Computed values

r²SCAN run on intermetallic Y3Pt2Ga9(011) surface in Immm, orthorhombic, terminated by Ga over Y finished: work function = 3.8 eV
r2SCAN with HSE06 band edges run on double perovskite Ba2ScSbO6, F_O finished: transition level above valence band (+1/-1) = 3.96 eV, transition level below conduction band (+1/-1) = 1.38 eV
r2SCAN+rVV10 with HSE06 band edges run on orthorhombic silicon diselenide in Ibam, orthorhombic, As_Se finished: transition level above valence band (+1/0) = 0.37 eV, transition level below conduction band (+1/0) = 2.25 eV, transition level above valence band (0/-1) = 1.53 eV, transition level below conduction band (0/-1) = 1.09 eV
HSE run on Sb4Se3S3(011) surface in Pmc21, orthorhombic, terminated by S over Se, from the bulk band edges finished: ionization potential = 6.1 eV
r²SCAN run on Li4P2S6 (lithium hexathiohypodiphosphate) in P-3m1, trigonal, self-localized hole finished: trapping energy = 0.03 eV, level above valence band = 0.57 eV, distortion energy = 0.54 eV
r²SCAN run on GaN (gallium(III) nitride), nearest-neighbor F_i–B_Ga pair (remark: B_Ga–F_i(+1) can rearrange into a lower defect; B_Ga–F_i can rearrange into a lower defect; the host may rearrange around B_Ga–F_i(+1)) finished: transition level above valence band (+1/0) = 0.36 eV
r2SCAN with HSE06 band edges run on Ruddlesden-Popper Sr2HfO4, Nb_Hf (remark: The perfect crystal gains by a distortion that a defect or a carrier set off in another calculation, so it is probably unstable at 0 K, and these numbers are for the undistorted form) finished: unpaired electrons (charge +1) = 0.00, unpaired electrons (charge 0) = 1, unpaired electrons (charge -1) = 2, unpaired electrons (charge -2) = 3
r2SCAN+rVV10 run on Al2TeSe4(101) surface in I4/m, tetragonal, terminated by Se over Al, Se and Te finished: outer atoms move out from slab middle (Se) = 0.29 Å
r2SCAN with HSE06 band edges run on barium hafnium fluoride Ba3HfF10 in Cmcm, orthorhombic, Sm_Ba, direct coordinates 0 0.11 0.25, Wyckoff symbol 4c (remark: further charges may be stable; 4f levels left out) finished: transition level above valence band (+1/0) = 7.93 eV, transition level below conduction band (+1/0) = 1.03 eV, transition level above valence band (0/-2) = 8.26 eV, transition level below conduction band (0/-2) = 0.70 eV, transition level above valence band (-2/-3) = 8.93 eV, transition level below conduction band (-2/-3) = 0.03 eV
HSE run on barium bismuth oxide Ba2BiO4 in P1, triclinic, (001) facet, terminated by O over O, 2 Ba and 2 O, from the bulk band edges finished: electron affinity = 2.0 eV
r2SCAN with HSE06 band edges run on thulium platinum antimonide TmPtSb in F-43m, cubic, As_Sb, at the allowed chemical potentials that minimize its formation energy finished: formation energy with Fermi level at valence band top (charge 0) = 0.36 eV
HSE run on sodium vanadium oxide Na5VO5 in Pbcm, orthorhombic, (010) facet, terminated by O over O and 3 Na, from the bulk band edges finished: ionization potential = 5.3 eV